DFT results

Calculations on Ta₅Al₂C₃ (R3̄m) (at 4 GPa) with PBE yield an average volume per atom of 13.6 Å³ per atom.